First-principles data

AlAg₆ in R3̄
functional: GGA-PBEsol
N(E) within ~0.2 eV of EF: 0.307 states/eV per atom
shear modulus (VRH average): 28.10 GPa
aggregate Young's modulus Y (VRH): 78.16 GPa
C11: 172.6 GPa
C12: 99.57 GPa
C13: 84.87 GPa